DFT results

Q: What does transition-state theory on optB88-vdW//r2SCAN+rVV10 give for the reaction O-H* + MoO2Cl2 → O-MoO2Cl* + HCl at a full inhibitor layer of bis(dimethylamino)dimethylsilane (bound by SiMe2(NMe2)2 + H* → SiC4H12N* + C2H7N; 1.7 per nm²), less one molecule per cell, on amorphous HfO<sub>2</sub> surface bearing 6.7 OH groups per nm² (1.19 nm² surface unit cell, gas-phase pressure of 10 Pa) (remark: not checked against measurements; one patch of a glass that a learned potential made; with estimated vibrations)?
A: The Arrhenius activation energy for desorption of the gaseous product at 400 °C is 0.49 eV and the log10(k<sub>des</sub>/s⁻¹) of the gaseous product at 400 °C is 12.0.

Q: What does transition-state theory on rev-vdW-DF2//r2SCAN+rVV10 give for the reaction Ru(dmpd)* + H2 → RuH* + Hdmpd on methylated amorphous SiO2 (a model of SiOCH), with 2.8 Si-CH3 and 1.4 OH per nm², carrying the product of O-H* + Ru(dmpd)2 → O-Ru(dmpd)* + Hdmpd (1.45 nm² cell, gas at 10 Pa) (remark: not checked against measurements; one patch of a glass that a learned potential made; the precursor's own reaction is doubtful; the slab may have a lower form)?
A: The Arrhenius activation energy for desorption of the gaseous product at 250 °C is 3.58 eV and the log10(k<sub>des</sub>/s⁻¹) of the gaseous product at 250 °C is -13.6.

Task: estimate the transition-state theory on HSE06-D3(BJ)//r2SCAN+rVV10 result for the reaction Ru(dmpd)* + H2 → RuH* + Hdmpd on β-Si3N4(0001) with 6.0 OH and 6.0 NH per nm², carrying the product of O-H* + Ru(dmpd)2 → O-Ru(dmpd)* + Hdmpd (1.50 nm² surface unit cell, gas-phase pressure of 10 Pa) (remark: not checked against measurements; the precursor's own reaction is doubtful; the slab has a lower form).
Answer: Arrhenius activation energy for desorption of the gaseous product at 250 °C 2.47 eV and log10(k<sub>des</sub>/s⁻¹) of the gaseous product at 250 °C -3.0

Task: estimate the transition-state theory on ωB97M-V//r2SCAN+rVV10 result for the reaction O-H* + Hf(MeCp)2Me(OMe) → O-Hf(MeCp)2Me* + MeOH (Hf(MeCp)2Me(OMe) = methoxo(methyl)bis(methylcyclopentadienyl)hafnium) on (2×1)-reconstructed Si(100) with each dimer capped by one OH and one H (OH groups all on the same side of the row) (1.18 nm² surface unit cell, gas-phase pressure of 10 Pa) (remark: not checked against measurements).
Answer: Arrhenius activation energy for desorption of the gaseous product at 250 °C 0.61 eV and log10(k<sub>des</sub>/s⁻¹) of the gaseous product at 250 °C 11.2

Q: What does transition-state theory on r2SCAN+rVV10 give for the reaction Ru(acac)(CO)2* + H2 → RuH(CO)2* + Hacac on amorphous MoO3 with 4.1 OH per nm² (a model of molybdenum's native oxide), carrying the product of O-H* + Ru(acac)2(CO)2 → O-Ru(acac)(CO)2* + Hacac (1.46 nm² surface unit cell, gas-phase pressure of 10 Pa) (remark: not checked against measurements; one patch of a glass that a learned potential made; the precursor's own reaction is doubtful)?
A: The Arrhenius activation energy for desorption of the gaseous product at 250 °C is 1.12 eV, the log10(ν<sub>des</sub> / s⁻¹) of the gaseous product at 250 °C is 18.0 and the log10(k<sub>des</sub>/s⁻¹) of the gaseous product at 250 °C is 7.2.